Simulation summary

low-density amorphous structure of InGaZnO4 at 5.53 grams per cubic centimetre, O atom (bonded to 1 In and 3 Zn; 3.90 Å from the defect) at an O vacancy (charge +2; the missing O was bonded to 1 Ga and 3 Zn; nearest metals Ga at 2.3 Å, Zn at 2.6 Å, Zn at 3.1 Å, Zn at 3.5 Å and Ga at 3.6 Å)
functional: HSE06 on r2SCAN geometries
remark: such values missed their lab check; a learned potential made the glass; the sign means little, as η is near 1
¹⁷O quadrupolar coupling constant C_Q: 3.41 MHz